[r2SCAN meta-GGA] S-doped BP (F-43m, 3.12% of P sites substituted, 1.3×10²¹ cm⁻³), neutral dopants in a periodic supercell, lattice constants fixed at the undoped r2SCAN values, -43m site symmetry (remark: not checked against measurements): mean S nearest-neighbour bond length = 1.993 Å, distance of S from the ideal lattice position = 0.00 Å, avg. NN bond length of the replaced host atom (undoped) = 1.964 Å